Computed values

amorphous Al2O3 (bare surface), one impact of a neutral 50 eV Ar atom, incident along the normal, on a line that passes 0.79 Å from O 0.6 Å below the top and 0.88 Å from Al 1.2 Å below the top, slab at 0 K; r2SCAN molecular dynamics (remark: one trajectory, not a mean; a learned potential made the glass); maximum depth d_max of Ar below the topmost host atom (negative above it): 0.62 Å; projectile–Al d_min over the whole run: 1.45 Å; projectile–O d_min over the whole run: 1.52 Å; highest recoil energy among the slab's aluminum atoms: 17.38 eV; highest recoil energy among the slab's oxygen atoms: 10.96 eV